Calculations on trigonal Ge₂Y₂Te₅ in #164 (-1.5% axial strain in the [11̄00] direction) with GLLB-SC yield an orientationally averaged effective hole mass (harmonic average) of 0.584 m_0.

Calculations on CSi13 in R3 with GFN1-xTB (tight binding) yield an orientationally averaged effective hole mass (harmonic average) of 0.454 m_0, a Voigt–Reuss–Hill shear modulus of 52.01 GPa, a VRH-averaged elastic modulus E of 132.5 GPa, a c11 of 175.5 GPa and a c12 of 63.16 GPa.

With LDA, we obtain for orthorhombic BaSrZr₂O₆ in #38 (remark: doubtful) an orientationally averaged effective hole mass (harmonic average) of 1.290 m_0.

Calculations on orthorhombic AlB₇P₈ in #42 with r2SCAN+D3(BJ) (remark: doubtful) yield an orientationally averaged effective hole mass (harmonic average) of 0.500 m_0.

With PW91, we obtain for orthorhombic Ta₂O₅ in #65 (+1.5% axial strain in the [100] direction) an orientationally averaged effective hole mass (harmonic average) of 2.243 m_0.

Calculations on trigonal TiSiC₂ in #156 with GGA-PBEsol yield an orientationally averaged effective hole mass (harmonic average) of 1.668 m_0.

Calculations on hexagonal ordered In₀.₅Ga₀.₅Se in #186 with PBE+D3(BJ) yield an orientationally averaged effective hole mass (harmonic average) of 0.141 m_0, a Voigt–Reuss–Hill shear modulus of 16.15 GPa, a VRH-averaged elastic modulus E of 40.67 GPa, a c11 of 74.12 GPa and a c12 of 21.63 GPa.

With LDA, we obtain for W4Se7Te in Cm (+1.2% biaxial strain in the (100) plane) an orientationally averaged effective hole mass (harmonic average) of 0.843 m_0.